Simulation summary

We ran HSE06+D3(BJ)//r2SCAN+rVV10 on a 2-atom Co cluster on α-cristobalite SiO2(101) with 4.9 Si-CH3 per nm² (lowest form found, unreacted with the surface) (remark: the same calculation in r2SCAN+rVV10 missed its lab check; rests on an intact structure that is metastable against reacting with the surface) and found that its Eb/n relative to isolated gas-phase atoms (positive = bound) is 1.03 eV.
When the etch reaction CuO(s) + 2 Hhfac(g) → Cu(hfac)2(g) + H2O(g) of CuO bulk [P21/c] is calculated with rev-vdW-DF2//r2SCAN+rVV10 (remark: only r2SCAN+rVV10 has a lab check's verdict; r2SCAN+rVV10 distorts this crystal's cell), the overall energy of reaction per atom etched is -0.02 eV.
We ran rev-vdW-DF2 on hydrogen abstraction from CH₃CH₂OH* by hfac* yielding CH₃CH₂O* and Hhfac* on the (111) face of iridium (Hhfac: hexafluoroacetylacetone (enol), hfac: hexafluoroacetylacetonate) and found that its O-H bond length in the transition state (breaking bond) is 1.53 Å, its forming O-H bond distance at the TS is 1.07 Å, its abs(ν_imag) at the TS, rigid slab is 145 1/cm, its transition-state net Bader charge of the adsorbate is -1.06 e and its zero-point energy contribution to the forward activation barrier is -0.06 eV.
When an O atom (bonded to 2 In, 1 Ga and 1 Zn; 2.73 Å from the defect) at an O vacancy holding one H (charge -1; as H on metal; the missing O was bonded to 1 In, 2 Ga and 1 Zn; nearest metals Zn at 1.6 Å, In at 2.0 Å, Ga at 2.3 Å, In at 3.2 Å and Ga at 3.4 Å) in amorphous InGaZnO₄ with a low mass density of 5.24 g cm⁻³ is calculated with r2SCAN meta-GGA (remark: not checked against measurements; a learned potential made the glass; it may ionize in a larger cell; metals trap two of the electrons, and in HSE06 such forms are almost never as stable as charge +1; without the cell's charged background, about 0.2 eV higher per unit of positive charge; with the core hole its sign may differ), the initial-state O 1s binding energy relative to the average for oxygen in the defect-free film is 0.12 eV and the initial-state oxygen 1s core-electron binding energy minus that of the same atom without the defect is 0.15 eV.
When the gas-phase reaction InCl2(OMe) → InHCl2 + HCHO is calculated with ωB97M-V//PBE0-D3(BJ) (remark: not checked against measurements), the HTS − H_reactants at 298 K, single step is 135.3 kJ/mol, the one-step free-energy barrier, ΔG‡, at T = 298 K and p = 1 bar is 140 kJ/mol, the one-step free-energy barrier, ΔG‡, at T = 500 K and p = 1 bar is 142 kJ/mol and the one-step free-energy barrier, ΔG‡, at T = 700 K and p = 1 bar is 144 kJ/mol.
When the gas-phase dissociative electron attachment e⁻ + NbF4(NHMe) → NbF3(NHMe)⁻ + F is calculated with ωB97M-V//ωB97X-D3(BJ) (remark: not checked against measurements), the Eth (thermochemical, 0 K) is 4.30 eV.
We ran harmonic transition-state theory on rev-vdW-DF2 on the dissociation of adsorbed Ti(NH₃)F₂ into adsorbed Ti(NH₃)F and F on the N/Ti-terminated TiN(100) surface (remark: this method missed its lab check on barriers) and found that its log10 of the forward rate constant in s⁻¹ at 200 °C is -1.8, its log10 of the forward rate constant in s⁻¹ at 300 °C is 0.7, its log10 of the forward rate constant in s⁻¹ at 400 °C is 2.5 and its log10 of the site-normalized backward rate constant in s⁻¹ at unit coverages, 300 °C is 12.1.
We ran scalar-relativistic ωB97M-V on the isolated neutral Ga–Ag diatomic system (lowest electronic state found, head-on collision, by centre-of-mass energy) (remark: not checked against measurements) and found that its turning-point distance for a collision energy of 1000 eV is 0.625 Å and its turning-point distance for a collision energy of 3000 eV is 0.4527 Å.